formula & case & theory & shortest bond from adsorbate O to surface Rh [Å] & O-C bond length within the adsorbate [Å] & C-H bond length within the adsorbate [Å] \\
\hline
HCOO adsorbed on the Rh(111) surface precovered with 11.9 × 10^14 F atoms/cm² & lateral cell area: 1.01 nm² & rev-vdW-DF2 & 2.03 & 1.27 & 1.10 \\